DFT results

Formula & System & Theory & Remark & Result \\
\hline
amorphous 5:1:3 indium-gallium-zinc oxide & O atom (bonded to 2 In and 2 Zn; 2.66 Å from the defect) at interstitial H (charge -1; as H on metal; nearest metals Zn at 1.7 Å, Zn at 1.9 Å, In at 2.3 Å, Ga at 2.4 Å and Zn at 3.1 Å) & r2SCAN meta-GGA & not checked against measurements; a learned potential made the glass; usually not the lowest form at this charge; without the cell's charged background, about 0.2 eV higher per unit of positive charge; with the core hole its sign may differ & initial-state chemical shift of the O 1s binding energy from its mean in the defect-free film 0.10 eV; initial-state O 1s core-level binding energy shift relative to the same atom in the defect-free structure -0.19 eV \\
reaction Al(CH3CH(CH2)CH3)3Cl* → Al(CH3CH(CH2)CH3)3* + Cl* on Al/Cu-terminated θ-CuAl2(101) & - & rev-vdW-DF2 & - & aluminum-chlorine distance in the activated complex (bond being broken) 4.05 Å; imaginary frequency of the transition state (magnitude, rigid slab) 45 cm⁻¹; net atomic Bader charges summed over the adsorbate in the transition state -0.89 e; ZPVE correction to the forward barrier height 0.01 eV \\